DFT results

formula; system; method; remark; result
amorphous SiO2 on an amorphous InGaZnO4 substrate; "C on O's site with added H (charge +5; 5.2 Å into the amorphous InGaZnO4 from the interface; nearest its centre are C at 1.3 Å, H at 1.3 Å and O at 1.5 Å) in a stack"; PBEsol on HSE06 geometries; "atoms' shifts narrowly missed their lab check; one small model of the interface; includes a wider rearrangement of the stack; an unsure alignment; atoms move off their sites"; "defect-induced initial-state In 3d CLS of a single atom at 2.8 Å from the centre of the defect 0.77 eV; defect-induced initial-state Zn 2p CLS of a single atom at 2.9 Å from the centre of the defect 0.54 eV; defect-induced initial-state O 1s CLS of a single atom at 3.1 Å from the centre of the defect 0.64 eV; defect-induced initial-state Ga 2p CLS of a single atom at 3.3 Å from the centre of the defect 0.28 eV; defect-induced initial-state Ga 2p CLS of a single atom at 3.6 Å from the centre of the defect -0.17 eV; defect-induced initial-state O 1s CLS of a single atom at 3.8 Å from the centre of the defect 0.44 eV"
amorphous Al2O3 on an amorphous In3GaZn2O8 substrate; "interstitial H (charge +1; 6.8 Å into the amorphous In3GaZn2O8 from the interface; nearest its centre are H at 0.0 Å, O at 1.0 Å and O at 1.7 Å) in a stack"; PBEsol on HSE06 geometries; "atoms' shifts narrowly missed their lab check; one small model of the interface"; "defect-induced ΔEB(In 3d) (initial state, one atom 2.7 Å from the defect center, lower of 2 distinct values there) 0.19 eV; initial-state contribution to the defect-induced In 3d binding-energy shift ΔEB of an individual atom 2.7 Å from the defect center (algebraically higher of 2 distinct shifts at that distance) 0.55 eV; defect-induced initial-state O 1s binding-energy shift averaged over 2 atoms 2.9 Å from the defect center 0.24 eV; defect-induced initial-state In 3d CLS of a single atom at 3.0 Å from the centre of the defect 0.26 eV; defect-induced initial-state O 1s CLS of a single atom at 3.2 Å from the centre of the defect 0.24 eV; defect-induced initial-state O 1s CLS of a single atom at 3.4 Å from the centre of the defect 0.18 eV"